low-density amorphous structure of InGaZnO4 at 5.53 grams per cubic centimetre, Zn atom (neighbours O at 1.87, 2.02, 2.08 and 2.20 Å; H at 1.69 Å; nearest metal In at 2.90 Å; 1.69 Å from the defect) at interstitial H (charge 0; as H on metal; nearest metals Zn at 1.7 Å, In at 2.4 Å, Zn at 2.7 Å, Zn at 3.0 Å and Zn at 3.8 Å); LAK on r²SCAN geometries (remark: a learned potential made the glass; the structure isn't a minimum in HSE06; this form is never the stable one in HSE06); s-orbital spin population in the atom's PAW sphere: -0.014 electrons; on-site p spin magnetisation within the PAW radius: 0.011 electrons; spin-up minus spin-down d occupation in the atom's PAW sphere: 0.099 electrons